1. (101)-oriented Ru4FeIr4 surface in No. 139, 6.8 Å thick film: PBEsol density of states within about 0.2 eV of the Fermi energy 1.275 states/eV per atom, spin polarization near E_F 1.80 %, largest single-site spin moment (m_max) 2.468 μB
2. CaNi4Sn2 in No. 140, gallium-for-tin substitution, on 1 of 8 sublattice sites: r2SCAN cell parameter a 7.615 Å, lattice parameter c 7.723 Å, avg. dopant–NN distance (8 neighbors) 2.508 Å, relative change in volume per atom -1.535 %
3. Ti4SnC2P in No. 187, scandium-for-titanium substitution (site 2 of 2), on 1 of 16 sublattice sites: r2SCAN density of states within about 0.4 eV of the Fermi energy 0.379 states/eV per atom
4. Pd3Bi2MnO8 in No. 2, lead-for-bismuth substitution, on 1 of 4 sublattice sites: r2SCAN-L (remark: doubtful: it includes the strain energy of another functional's geometry) substitution energy -0.18 eV
5. Nb3TiC2Ge2 in No. 156: PBEsol mean atomic volume 13.8 Å³ per atom
6. RbLaS2 in R-3m, (11-20) surface, 4.3 Å film: CHGNet 0.3.0+D3(BJ) (machine-learned potential) γ_surf 0.56 J/m^2
7. Mg7ReC12 in No. 8, long dopant–dopant distance: HISS (remark: doubtful: it includes the strain energy of another functional's geometry) pair interaction energy E_int (negative values indicate attraction) -1.627 eV
8. 4Hb-TaS2, lithium-for-tantalum substitution (site 2 of 2), on 1 of 12 sublattice sites: rVV10 substitution energy 2.15 eV
9. two-layer pseudowollastonite (CaSiO3) in No. 15, gold-for-silicon substitution (site 2 of 2), on 1 of 6 sublattice sites: LDA computed widest band gap in the vicinity of the Fermi level 2.476 eV, computed energy gap between occupied and unoccupied states 0.146 eV
10. (11-20)-oriented In2Ga2BAs5 surface in No. 160, 4.0 Å thick film: v2-sregTM E_vac − E_CBM 3.74 eV
11. Sr3Co2O4Cl2 in I4/mmm, (101) surface, 3.8 Å film: HSE06 largest single-site spin moment (m_max) 2.532 μB
12. CrPO5 in No. 85: HSE06 (remark: doubtful) harmonic average of the effective mass of holes over crystal directions 3.944 m₀
13. Pb2TiNbO6 in No. 123: LDA density of states within about 0.4 eV of the Fermi energy 0.264 states/eV per atom
14. AgInTe2 in I-42d, Gd substituting for Ag, 1 in 8: PBEsol cell parameter a 6.547 Å, lattice parameter c 12.77 Å, avg. dopant–NN distance (4 neighbors) 2.991 Å, relative change in volume per atom 3.439 %
15. SrCd2Ge2 in No. 139, antimony-for-germanium substitution, on 1 of 10 sublattice sites: r2SCAN+SOC density of states within about 0.4 eV of the Fermi energy 0.348 states/eV per atom
16. ordered Hg0.75Zn0.25Se in No. 121, neutral selenium vacancy, supercell of 32 atoms: HSE06 computed widest band gap in the vicinity of the Fermi level 1.016 eV, computed energy gap between occupied and unoccupied states 1.016 eV
17. ordered Sc0.75Al0.25N in No. 47, indium-for-scandium substitution (site 2 of 2), on 1 of 12 sublattice sites: r2SCAN cell parameter a 3.110 Å, b-axis lattice constant 4.451 Å, lattice parameter c 6.216 Å, avg. dopant–NN distance (6 neighbors) 2.255 Å, relative change in volume per atom 0.771 %
18. Ti3VC3 in Cmcm, neutral C vacancy (site 1 of 2), 28-atom cell: PBEsol (remark: doubtful: the average over energy may be far from the value at the Fermi level itself, and can even change the other way) density of states within about 0.4 eV of the Fermi energy 0.508 states/eV per atom
19. IrPd3In4 in No. 123, neutral palladium-on-indium antisite (next to 6 In, 4 Ir and 4 Pd), supercell of 32 atoms: HSE06 density of states within about 0.4 eV of the Fermi energy 0.284 states/eV per atom
20. TaNb14Mo in No. 123, neutral niobium vacancy (site 4 of 5), relative to the pure elements, supercell of 32 atoms: PBEsol defect formation enthalpy ΔH_f 2.66 eV
21. Nb6Mo5Al in Immm: PET-MAD-S 1.6 (machine-learned potential) Voigt–Reuss–Hill shear modulus 73.55 GPa, E_VRH 190.7 GPa, Voigt-Reuss-Hill Poisson ratio ν_VRH 0.296, isotropic aggregate V_P 5.391 km/s, aggregate shear-wave velocity V_S 2.900 km/s, Debye temperature from elastic wave velocities 376.1 K
22. KBaSb in No. 216, tellurium-for-antimony substitution, on 1 of 8 sublattice sites: r2SCAN (remark: doubtful: the k-mesh, or the interpolation on it, may be too coarse) avg. dopant–NN distance (8 neighbors) 3.641 Å, relative change in volume per atom 0.028 %
23. AgGaSe2O8 in C2/m, neutral Ga vacancy, 48-atom cell: LDA M_tot per cell 3 μB, largest single-site spin moment (m_max) 0.358 μB
24. La5YSb6 in No. 12: PET-OMAD-S (machine-learned potential) formation energy per atom -1.09 eV/atom
25. LaNiO3 in R-3c: HSEsol largest single-site spin moment (m_max) 1.188 μB
26. ordered Nb5Mo0.5W0.5 in No. 12: PBEsol crystal density 9.784 g/cc, average nearest-neighbor distance ⟨d_NN⟩ 2.794 Å, cell parameter a 13.79 Å, b-axis lattice constant 4.577 Å, lattice parameter c 7.951 Å, ∠(a, c) of the conventional cell 125.2 deg
27. (001)-oriented Pb2O3 surface in No. 14, 14.4 Å thick film: r2SCAN γ_surf 0.75 J/m^2
28. Cu13Zn3 in P-6m2, Mg substituting for Zn (site 2 of 2), 1 in 9: HSE06 density of states within about 0.4 eV of the Fermi energy 0.221 states/eV per atom
29. (110)-oriented V3C surface in No. 63, 8.4 Å thick film: HISS (remark: doubtful: it includes the strain energy of another functional's geometry) γ_surf 3.61 J/m^2
30. NbSn4S6Se4 in No. 156, tellurium-for-selenium substitution (site 3 of 4), on 1 of 12 sublattice sites: r2SCAN (remark: doubtful: it includes the strain energy of another functional's geometry) substitution energy 0.77 eV
31. (10-10)-oriented Rb3Na2AuSb2 surface in No. 166, 8.3 Å thick film: r2SCAN+D4 γ_surf 0.53 J/m^2
32. Ti8Al2C3N3 in No. 156: PBEsol density of states within about 0.4 eV of the Fermi energy 0.421 states/eV per atom